Task: estimate the HSE06 result for C6H8Br2N2Ni (space group P2/c, monoclinic) (remark: doubtful: it includes the strain energy of another functional's geometry).
Answer: formation energy -0.26 eV per atom

Task: estimate the r2SCAN result for a two-dimensional structure of Ge2Bi2S5.
Answer: CBM depth below vacuum 5.00 eV

Task: estimate the PET-MAD-S 1.6 (machine-learned potential) result for BaSrGa2 (space group P2/m, monoclinic) (P-1 order with 56% unlike pairs) (remark: doubtful: the cells may differ in a second way, such as a distortion that only some of them made, so their differences needn't come from the stated change).
Answer: average volume per atom 36.4 Å³/atom

Q: What does PBEsol give for VW2Si6 (space group Immm, orthorhombic)?
A: The average volume per atom is 13.2 Å³/atom.